| Formula | Space group | Case | Functional | Remark | Result |
|---|---|---|---|---|---|
| monoclinic Ga2Ca3N4 | #15 | O_N center, on the 8f position with (x, y, z) = (0.16, 0.08, 0.57) | HSE | - | charge-state transition level (1-/1+) referenced to the VBM 2.94 eV; charge-state transition level (1-/1+) under the CBM 0.24 eV |
| trigonal Al2Mg2Se5 | #164 | Al_i center | HSE | - | charge-state transition level (1+/3+) referenced to the VBM 1.07 eV; charge-state transition level (1+/3+) under the CBM 1.06 eV |
| rhombohedral SiAsTe3 | #148 | Sb_Te center | HSE | - | charge-state transition level (1-/0) referenced to the VBM 0.00 eV; charge-state transition level (1-/0) under the CBM 1.03 eV |
| orthorhombic HfO2 | #29 | Gd_Hf center | DD-RSH-CAM | 4f levels left out | charge-state transition level (0/1+) referenced to the VBM 1.43 eV; charge-state transition level (0/1+) under the CBM 5.76 eV; charge-state transition level (1-/0) referenced to the VBM 1.48 eV; charge-state transition level (1-/0) under the CBM 5.71 eV |
| monoclinic InAgTeSe | #9 | F_Se center | r²SCAN+rVV10 with HSE06 band edges | further charges may be stable | charge-state transition level (1-/1+) referenced to the VBM 0.86 eV; charge-state transition level (1-/1+) under the CBM 0.06 eV |
| collinsite (Ca2Mg(PO4)2·2H2O) | - | V_O center, crystallographic site 2i, (x, y, z) = (0.07, 0.95, 0.28) | r²SCAN with HSE06 band edges | further charges may be stable | charge-state transition level (0/2+) referenced to the VBM 2.69 eV; charge-state transition level (0/2+) under the CBM 4.78 eV |
| fluorite CeO2 | - | W_i center | HSE | - | charge-state transition level (5+/6+) referenced to the VBM 1.58 eV; charge-state transition level (5+/6+) under the CBM 1.93 eV; charge-state transition level (4+/5+) referenced to the VBM 1.72 eV; charge-state transition level (4+/5+) under the CBM 1.79 eV; charge-state transition level (3+/4+) referenced to the VBM 2.13 eV; charge-state transition level (3+/4+) under the CBM 1.38 eV |
| ε-Bi2O3 | - | Zr_Bi center | r²SCAN with HSE06 band edges | - | charge-state transition level (0/1+) referenced to the VBM 3.26 eV; charge-state transition level (0/1+) under the CBM 0.01 eV |
| tetragonal GaInCuAgTe4 | #82 | V_Ag center | r²SCAN+rVV10 with HSE06 band edges | - | charge-state transition level (1-/0) referenced to the VBM 0.03 eV; charge-state transition level (1-/0) under the CBM 1.08 eV |
| trigonal Ca2SrP2 | #164 | H_i center | r²SCAN+rVV10 with HSE06 band edges | further charges may be stable | charge-state transition level (1-/1+) referenced to the VBM 1.22 eV; charge-state transition level (1-/1+) under the CBM 1.10 eV |
| zircon-type HfSiO4 | - | Ti_Hf–V_O center | r²SCAN | - | charge-state transition level (1+/2+) referenced to the VBM 2.50 eV; charge-state transition level (0/1+) referenced to the VBM 2.40 eV; charge-state transition level (1-/0) referenced to the VBM 3.52 eV; charge-state transition level (2-/1-) referenced to the VBM 4.86 eV |
| orthorhombic WZn3N4 | #31 | N_Zn center, Wyckoff site 4b, x = 0.25, y = 0.33, z = 0.5 | r²SCAN with HSE06 band edges | - | charge-state transition level (2-/1-) referenced to the VBM 2.30 eV; charge-state transition level (2-/1-) under the CBM 1.55 eV; charge-state transition level (3-/2-) referenced to the VBM 3.15 eV; charge-state transition level (3-/2-) under the CBM 0.70 eV |